Simulation summary

When orthorhombic FeSiSe [Pmn2₁, orthorhombic] is calculated with r²SCAN, the volumetric mass density is 6.19 g/cm^3, the energy above the lowest-energy combination of other phases is 311 meV per atom and the atomization energy per atom is 4.03 eV per atom.
In experiments on PtSe2 (P-3m1), the density is 9.53 g/cm³. We ran r2SCAN+D4 on monoclinic PtSe₂ (platinum(IV) selenide) [P2₁/c, monoclinic] and found that its volumetric mass density is 8.60 g/cm^3 and its energy above the lowest-energy combination of other phases is 109 meV per atom.